Q: What does PBEsol+D3(BJ) give for the (100) surface of Ga3AsSb2 [I-4m2] (8.5 Å film)?
A: The E_vac − E_CBM is 4.0 eV.

Q: What does r²SCAN+D4 give for the (010) surface of Hg2Zn3S4Se [Imm2] (4.0 Å film)?
A: The E_vac − E_CBM is 3.6 eV.

Q: What does GGA-PBE give for a thin (001)-oriented layer of titanium(IV) oxide (thickness ≈ 9 Å, S substituted for the outermost O)?
A: The E_vac − E_CBM is 5.5 eV.

Task: estimate the GGA-PBE result for a (001) slab of monoclinic zinc tungsten oxide (7.5 Å thin film).
Answer: E_vac − E_CBM 4.8 eV

Experiment gives Ga2O3 (C2/m) an electron affinity of 4 eV.
Task: estimate the GGA-PBEsol result for a (001) slab of monoclinic gallium sesquioxide (5.6 Å thin film).
Answer: E_vac − E_CBM 5.4 eV

Q: What does HSE06@PBE give for a (110) slab of Ca1 Ge1 Mg1 [F-43m] (9.6 Å thin film)?
A: The E_vac − E_CBM is 2.8 eV.

Task: estimate the r²SCAN+D3(BJ) result for a free-standing 2D crystal of Sb4 Se1 Te5 [C2/m] (2 monolayers).
Answer: E_vac − E_CBM 4.3 eV

Task: estimate the LDA result for a (11-20) slab of Cd2 Se1 Te1 [P3m1] (6.8 Å thin film).
Answer: E_vac − E_CBM 3.8 eV

Q: What does GGA-PBE give for a (110) slab of chalcopyrite silver gallium disulfide [I-42d] (4.1 Å thin film)?
A: The E_vac − E_CBM is 3.9 eV.

Task: estimate the GGA-PBE result for a (100) slab of O4 Ru1 W1 [P-42_1m] (9.5 Å thin film).
Answer: E_vac − E_CBM 5.6 eV

Task: estimate the PW91 result for a (100) slab of Ga1 In4 Sb5 [Imm2] (9.1 Å thin film).
Answer: E_vac − E_CBM 3.7 eV

Q: What does HSE06 give for a (110) slab of In1 N2 Sc1 [P4/mmm] (6.9 Å thin film)?
A: The E_vac − E_CBM is 3.6 eV.